* B19 RhMo: HSE03 DOS within ~0.2 eV of EF 0.672 states/eV per atom, Fermi-surface average of vF 6.062 10⁵ m/s